[HSE06+D3(BJ)] BiSb₃SSeTe₄ in Cm, #8: calculated band gap = 0.86 eV
[HSE06] ordered Ba₀.₅Sr₀.₅Au₂ in Immm, #71 (remark: without LO-TO splitting): ω_max(Γ) = 116 cm⁻¹
[PBEsol+DMFT] LaCo₂BGe in I4mm, #107: calculated band gap = 0.00 eV
[HSE06] Sc₃In₂AlN₆ in P2/m, #10: calculated lowest direct band-gap energy E_dir = 2.130 eV